- chalcopyrite LiInTe2 (I-42d), +2.4% biaxial strain in the (110) plane: PBEsol lowest optical-branch frequency at the BZ center (negative for an imaginary mode) 40.26 cm-1, direction-averaged optical dielectric constant 7.369, static refractive index n(0) averaged over directions 2.715
- Nb4TiMo (P-3m1, no. 164): PBEsol lowest optical-branch frequency at the BZ center (negative for an imaginary mode) 98.12 cm-1, phonon-limited in-plane resistivity ρab at 300 K 29.86 μΩ·cm, c-axis ρe-ph at 300 K 32.63 μΩ·cm, λ 1.113, electronic mean free path ℓ at 300 K 2.222 nm
- TlSe3Cl (R3m, no. 160): LDA lowest optical-branch frequency at the BZ center (negative for an imaginary mode) -59.59 cm-1
- Ti2Co (I4/mmm, no. 139), under 4 GPa pressure: PET-OMat-S (machine-learned potential) lowest optical-branch frequency at the BZ center (negative for an imaginary mode) 190.0 cm-1
- SnC (Imm2): PBEsol lowest optical-branch frequency at the BZ center (negative for an imaginary mode) 98.39 cm-1
- TiRhCuAl (F-43m): MACE-MPA-0 (machine-learned potential) lowest optical-branch frequency at the BZ center (negative for an imaginary mode) 116.3 cm-1
- SrClI (Pnma, no. 62): r²SCAN+rVV10 lowest optical-branch frequency at the BZ center (negative for an imaginary mode) 63.27 cm-1
- Sr2Mg2PdPtSi4 (C222, no. 21), biaxial ε∥ = +2.25%, (100) plane: PET-OMat-S (machine-learned potential) lowest optical-branch frequency at the BZ center (negative for an imaginary mode) 72.69 cm-1
- ordered Mg0.5Cd0.25Zn0.25Se (P-4m2, no. 115), +2% biaxial (110) strain at constant perpendicular cell length: PBEsol lowest optical-branch frequency at the BZ center (negative for an imaginary mode) 42.28 cm-1, direction-averaged optical dielectric constant 6.031, static refractive index n(0) averaged over directions 2.456
- SrCuSeF (P4/nmm), +2% uniaxial strain along [110], other dimensions held: HISS lowest optical-branch frequency at the BZ center (negative for an imaginary mode) 60.10 cm-1
- MgPd2Cd3 (P6/mmm): HSE06 lowest optical-branch frequency at the BZ center (negative for an imaginary mode) -43.21 cm-1
- Be4Te3O (P-43m, no. 215): PBEsol lowest optical-branch frequency at the BZ center (negative for an imaginary mode) 98.31 cm-1